monoclinic ZrO2(-111) hydroxylated to 4.5 bridged OH groups/nm², surface Zr atom (bonded to 7 O; 1.6 Å below the adsorbate-free surface's top heavy atom) beside reacted H2S (split into SH (on Zr) and H (on O)), coverage 0.75 per nm²
functional: PBEsol ΔSCF on r2SCAN+rVV10 geometries
remark: its lab check passed, but had no case like this; its calibration, in a metal, may not carry over; other products may be lower; less sure for a transition metal in a compound
core-level Zr 3d5/2 binding energy (from the vacuum level of the adsorbate-free surface, calibrated to one measured line): 185.59 eV